DFT-PBEsol predicts that a film with its surfaces parallel to the (10-10) planes of InGaAlAs3 (thickness ≈ 7 Å, indices referred to the ordered cell) has an ionization potential (IP) of 4.93 eV.
As measured, GaSe (phase not stated) has an ionisation energy of 5.4 eV. PBE+D3(BJ) gives a 2D form of beta-GaSe in P63/mmc (thickness of 2 layers) an ionization potential (IP) of 5.50 eV.
DFT-PBEsol predicts that a 2D form of ordered In0.5Ga0.5S (remark: doubtful) has an ionization potential (IP) of 6.55 eV.
DFT-PBEsol gives rosiaite-type CaSb2O6(11-20) (thickness t = 5.3 Å) an ionization potential (IP) of 7.29 eV.
DFT-HSE06 predicts that orthorhombic ordered In0.5Ga0.5Sb(100) in Pmn21 (thickness t = 8.8 Å) has an ionization potential (IP) of 5.13 eV.
DFT-HSE06 gives a 2D form of rhombohedral CrSiTe3 in R-3 (1-layer) an ionization potential (IP) of 5.31 eV.
DFT (LDA) predicts that trigonal AuInTe2(11-20) in P3m1 (thickness t = 9.3 Å) has an ionization potential (IP) of 5.14 eV.
DFT-r2SCAN predicts that the (111) surface of Ba2Si in Fm-3m (9.3 Å film) has an ionization potential (IP) of 2.01 eV.
DFT-PBE gives rocksalt ScN(110) in Fm-3m (thickness t = 6.4 Å) an ionization potential (IP) of 3.50 eV.
DFT-PBEsol gives a neutral germanium vacancy (VGe) (5-fold site) in a sheet of Ge2PBr (in-plane strain ε_xx = ε_yy = +2%, 32 atoms per cell) (remark: doubtful) an ionization potential (IP) of 5.41 eV.
DFT-PBE gives rhombohedral InAlAsSb(11-20) in R3m (thickness t = 3.9 Å) an ionization potential (IP) of 4.96 eV.
DFT-PBEsol predicts that rhombohedral InGa2Al2As5(11-20) in R3m (thickness t = 4.1 Å) has an ionization potential (IP) of 5.39 eV.